First-principles data

According to r²SCAN, ordered Al0.625Ga0.375N (C222, No. 21) (+1.5% axial strain along [100] at fixed cross-section) has an average electron effective mass of 0.34 m_0.
At the r²SCAN level, layered perovskite K2O7SrTa2 (uniaxially strained by -1% along [110]) shows an average electron effective mass of 0.46 m_0.
At the r2SCAN+D3(BJ) level, phosphorus trifluoride (Ama2, No. 40) ((100) in-plane biaxial strain of -0.75%) shows an average electron effective mass of 2.01 m_0.
At the r²SCAN level, boron triiodide (P63/m, No. 176) (2 GPa) shows an average electron effective mass of 1.13 m_0.